LiSr2PdH5 in Pmmm by r²SCAN => E$_{form}$ -0.57 eV per atom